First-principles data

Q: What does r2SCAN give for Ti2Al4C5 [R-3m]?
A: The formation enthalpy is -0.42 eV/atom.

Q: What does r2SCAN give for BaInSn$_{2}$ [Pnma, no. 62]?
A: The formation enthalpy is -0.49 eV/atom.